Computed values

Task: estimate the DFT (PBEsol) result for C at the coincidence interface of Mo(110) with β-Si3N4(0001) (one solute atom per 1.05 nm², matched at 15:2 surface cells, rotated by 19.5°, Si3N4 strained by 3.6% and 1.5%) (remark: not checked against measurements; an idealized interface, with no sites tried inside the Si3N4; a lower structure may exist).
Answer: segregation energy from an interstitial site in bulk Mo (negative if bound) (most stable site) -1.81 eV